First-principles data

Within ωB97X-D3(BJ), the gas-phase protolysis Ir(OH)3F3 + H2O → Ir(OH)4F2 + HF is found to have a newly formed Ir–O bond distance in product 1 of 1.89 Å, a Mayer bond order of the first product's new iridium–oxygen bond of 1.07, a Hirshfeld atomic charge of iridium in product 1 of 0.74 e, a length of the newly formed H–F bond in the second product of 0.93 Å and a BO_Mayer(H–F) of the new bond in product 2 of 0.97.